Computed values

(101)-oriented alpha-cristobalite SiO2 with 4.9 Q3 Si-OH surface sites per nm², band of the umbrella of CH3 bonded to C (mixed with the wag of CH2 bonded to C and N; 2 modes per cell) at the reacting site after the step O-H* + SiMe3(NEt2) → O-SiMe2(NEt2)* + CH4, 1.6 nm² surface cell by rev-vdW-DF2 (remark: such values missed their lab check in r2SCAN+rVV10; the product may have lower forms) -> ω_harm (intensity-weighted mean) 1360 1/cm